DFT results

* cesium hexachloromolybdate(IV) (Cs₂MoCl₆) [Fm3̄m]: LDA density of states within about 0.2 eV of the Fermi energy 0.724 states/eV per atom, spin polarisation of the electronic states near the Fermi level 100 %, largest on-site spin moment 1.502 Bohr magnetons
* Ti2PN [P4/mmm], at 3 GPa: SCAN density of states within about 0.2 eV of the Fermi energy 0.545 states/eV per atom, mean Fermi speed 5.526 10⁵ m/s